LAK on r2SCAN geometries gives GaN (P63mc) with Si on 1.39% of the N sites (6.1×10²⁰ cm⁻³) (periodic array of neutral dopants, at the undoped r2SCAN lattice, no spin-orbit coupling) (remark: not checked against measurements) a band velocity relative to the undoped band's (corrected for the array's band folding, valence band, at the level that one hole per dopant would reach) of 0.97, an unfolded valence-band spectral weight retained at the filling level for one hole per dopant atom of 67 %, a share of the band on Si (valence band, at the level that one hole per dopant would reach) of 0.2 % and a share of the band on the replaced atom before doping (valence band, at the level that one hole per dopant would reach) of 1.1 %.
LC-ωPBE-D3(BJ)/SMD//B3LYP-D4 predicts that aqueous-phase scission of the gallium–arsenic bond in Ga(OH)2(H2O)-AsH2 (a molecular model for GaAs) by H3PO4 (4 added explicit waters, c(etchant) = 1 mol/L, via initial addition of the new group to the metal) (remark: this method missed its lab check; includes the metal's uptake of water; the metal may hold too few waters) has a ΔG of the product complex vs. separated reactants (25 °C) of -20.1 kJ/mol.